When ordered Ga0.5Al0.5P (P-4m2) (biaxially strained by +1% in the (001) plane) is calculated with DFT (PBE), the minimum optical phonon frequency ω_min at the Γ point (imaginary modes negative) is 95.51 cm^-1.
We ran DFT (PBEsol) on Na6S5O (P31m) (biaxially strained by -1.5% in the (0001) plane) (remark: doubtful) and found that its ε_∞ (isotropic average) is 3.744 and its long-wavelength index of refraction (isotropic average) is 1.935.
When Co3Te4 (Fd-3m) (+3% biaxial strain in the (001) plane, other dimensions held) is calculated with r2SCAN meta-GGA, the net magnetization is 0.21 μB/atom.
We ran DFT (PBEsol) on ordered Ga0.2Sc0.8N (I4/m) and found that its hole effective mass m_h* harmonically averaged over directions is 0.384 m_e, its G_Hill is 141.3 GPa, its Hill-averaged Young's modulus is 346.7 GPa, its elastic constant C11 is 381.0 GPa and its elastic constant C12 is 132.7 GPa.
We ran DFT (PBEsol) on Te (P3121) (at 4 GPa) (remark: doubtful) and found that its enthalpy relative to the Pm-3m phase is -14.21 meV/atom.
We ran HSE06@PBE on wurtzite zinc oxide (P6_3mc) and found that its theoretical VBM–CBM gap is 2.56 eV. Experimentally, it has a band gap of 3.2 eV (wurtzite).
When WNbS4 (Cm) (biaxially strained by -1% in the (100) plane) is calculated with PBE+D3(BJ), the electronic DOS in a window of about ±0.2 eV centered on the Fermi energy is 0.462 states/eV per atom, the strain-induced change in total energy is 3.300 meV/atom and the mean biaxial stress (tension positive) is -2.724 GPa.
When indium bismuthide (InBi) (F-43m) is calculated with DFT (PBE), the G_Hill is 13.33 GPa, the Hill-averaged Young's modulus is 34.89 GPa, the energy relative to the P4/nmm phase is 11.45 meV/atom, the VRH Poisson's ratio is 0.308, the longitudinal sound velocity v_l (polycrystalline) is 2.685 km/s and the transverse wave speed c_T in a polycrystalline solid is 1.413 km/s.
When PtCo2Ir (I-4m2) (+1% biaxial strain parallel to (100), zero out-of-plane strain) is calculated with DFT (PBEsol), the net magnetization is 0.82 μB/atom.
We ran DFT (PBEsol) on Co4MoNb (F-43m) (ε_[111] = +1%, uniaxial) and found that its electronic DOS in a window of about ±0.2 eV centered on the Fermi energy is 1.795 states/eV per atom, its strain-induced change in total energy is 1.154 meV/atom and its σ_uniaxial (tensile > 0) is 3.404 GPa.
We ran HSE06 hybrid DFT on a two-dimensional (2D) nanosheet of ordered W0.5Mo0.5S2 and found that its theoretical VBM–CBM gap is 2.21 eV.
We ran DFT (PBEsol) on a two-dimensional (2D) nanosheet of ReMoS4 and found that its electronic DOS in a window of about ±0.2 eV centered on the Fermi energy is 0.511 states/eV per atom.